First-principles data

RPBE run on L12 Fe₃Ga, (111)-oriented surface finished: DFT (RPBE) adsorption energy for O* = -0.24 eV
G0W0@r2SCAN run on RbZn₄P₃ (P4/mmm) finished: calculated minimum direct gap minus fundamental gap from G0W0, excluding exciton binding = 0.00 eV
r2SCAN run on CaBi₂O₆ (P3̄1m) finished: density ρ = 6.94 g cm⁻³, energy relative to the most stable decomposition products = 28 meV/atom, atomisation energy per atom = 4.11 eV/atom
r2SCAN run on Gd4O4(BO3)Cl (P21/c) finished: density ρ = 6.88 g cm⁻³, energy relative to the most stable decomposition products = -19 meV/atom, atomisation energy per atom = 6.85 eV/atom
r2SCAN run on SmNbSi (P4/nmm), (001) surface finished: surface formation energy = 0.77 J/m²
r2SCAN run on Hf₄GaC₂ (Cmcm), (130)-oriented surface finished: r2SCAN-calculated energy of nondissociative adsorption of H₂O = -1.03 eV
r2SCAN+rVV10 run on TlBrF (P4/mbm), (001)-oriented surface (remark: may be polar) finished: surface formation energy = 0.61 J/m²
r2SCAN run on IrS₄ (P2₁/c), (100)-oriented surface finished: vacuum work function = 5.89 eV
r2SCAN+rVV10 run on Na15Ba12RhAs16 (P1) finished: density ρ = 4.58 g cm⁻³, energy relative to the most stable decomposition products = 46 meV/atom, atomisation energy per atom = 3.18 eV/atom, total DOS at the Fermi energy = 0.08 per eV per atom
r2SCAN+rVV10 run on Pr₂BiTe (I4₁/amd) finished: density ρ = 7.64 g cm⁻³, energy relative to the most stable decomposition products = -5 meV/atom, total DOS at the Fermi energy = 0.43 per eV per atom
HSE06 run on NaAg₃HfS₄ (P4̄3m) finished: atomic volume = 25.9 Å3/atom
r2SCAN run on Co₂₁Ge₂B₆ (Fm3̄m) finished: degree of elongation of the equilibrium particle shape = 1, degree of flatness of the equilibrium particle shape = 1, surface energy weighted by Wulff facet area fractions = 2.27 J/m², energy of formation for a particle 5 nanometres in size = 0.066 eV/atom, sphericity of the Wulff shape = 0.95
r2SCAN run on BaLa₂Mn₆Si₆ (I4/mmm) finished: shear modulus G = 55 GPa, elastic modulus = 129 GPa
r2SCAN, from the Fermi surface run on LuNi₂ Laves phase finished: direction-averaged plasma frequency = 3.33 eV
r2SCAN run on Ca₂PdAg (P4/mmm), (103)-oriented surface finished: surface formation energy = 0.76 J/m²
r2SCAN run on double perovskite barium indium niobate, (100)-oriented surface (remark: with the H2O split) finished: adsorption energy E_ads of H₂O on a surface metal or metalloid cation = -1.47 eV, adsorption energy difference (H₂O minus NH₃) at a metal or metalloid cation site = -0.54 eV